binary-encounter-Bethe (BEB) theory on G0W0 levels//ωB97X-D3(BJ) run on gaseous Co(CO)(NO)(PH3), name: carbonyl(nitrosyl)(phosphine)cobalt (remark: not checked against measurements; spin-contaminated) finished: maximum of the total ionization cross section σ_ion(E) for electron collisions = 15.4 Å², electron energy at the peak of the ionisation cross section = 89 eV
binary-encounter-Bethe (BEB) theory on G0W0 levels//ωB97X-D3(BJ) run on gaseous AlMe2(OAc), name: (acetato)dimethylaluminium (remark: this method missed its lab check) finished: maximum of the total ionization cross section σ_ion(E) for electron collisions = 16.9 Å²
binary-encounter-Bethe (BEB) theory on Hartree-Fock orbitals with an ωB97M-V threshold run on gaseous AlMe2(nBu), name: butyldimethylaluminium (remark: this method missed its lab check) finished: maximum of the total ionization cross section σ_ion(E) for electron collisions = 19.8 Å²
binary-encounter-Bethe (BEB) theory on G0W0 levels//ωB97X-D3(BJ) run on gaseous GaCl(NEt2), name: chloro(diethylamido)gallium (remark: this method missed its lab check) finished: maximum of the total ionization cross section σ_ion(E) for electron collisions = 20.8 Å²
binary-encounter-Bethe (BEB) theory on G0W0 levels//ωB97X-D3(BJ) run on gaseous W(CO)(NO), name: carbonyl(nitrosyl)tungsten (remark: not checked against measurements) finished: maximum of the total ionization cross section σ_ion(E) for electron collisions = 13.6 Å², electron energy at the peak of the ionisation cross section = 74 eV
binary-encounter-Bethe (BEB) theory on Hartree-Fock orbitals with an ωB97M-V threshold run on gaseous AlCl3(NCMe), name: (acetonitrile)trichloroaluminium (remark: this method missed its lab check) finished: maximum of the total ionization cross section σ_ion(E) for electron collisions = 17.6 Å²
binary-encounter-Bethe (BEB) theory on G0W0 levels//ωB97X-D3(BJ) run on gaseous CrO2H(OiPr), name: hydrido(isopropoxo)dioxochromium (remark: not checked against measurements) finished: maximum of the total ionization cross section σ_ion(E) for electron collisions = 16.5 Å², electron energy at the peak of the ionisation cross section = 88 eV
binary-encounter-Bethe (BEB) theory on Hartree-Fock orbitals with an ωB97M-V threshold run on gaseous AsMe2(NCO), name: (isocyanato)dimethylarsine (remark: this method missed its lab check) finished: maximum of the total ionization cross section σ_ion(E) for electron collisions = 13.2 Å²